DFT results

formula, symmetry, method, CIE L*, "CIELAB a* (+ red, − green)", CIELAB b*, CIELAB chroma C*
hexagonal Ti4AlC2Sb, P-6m2, r²SCAN, 75, 1, 10, 10
monoclinic SmCH, C2/m, r²SCAN, 75, -2, 5, 6
RbMo3Te3, P63/m, r²SCAN+rVV10, 69, 0.00, -3, 3
tetragonal MgZrHg2, P4/mmm, r²SCAN, 78, -2, -3, 3
MoZnGa2, I4/mmm, r²SCAN, 76, -2, -1, 2
orthorhombic Dy2Tl, Pmmn, r²SCAN, 76, 0.00, 5, 5
hexagonal SrRhGa3, P63/mmc, r²SCAN, 76, 9, 3, 10
tetragonal Yb(NH2)2, I41/amd, r²SCAN, 40, -3, 13, 13
trigonal CaYRh2As2, P-3m1, r²SCAN, 75, 7, 0.00, 7
monoclinic La4Cu2Au5, P2/m, r²SCAN, 77, 3, 12, 12
hexagonal Li2IrSi3, P63/mmc, r²SCAN, 74, -3, 0.00, 3
tetragonal MgRhPt2B, P4/mmm, r²SCAN, 83, -4, 0.00, 4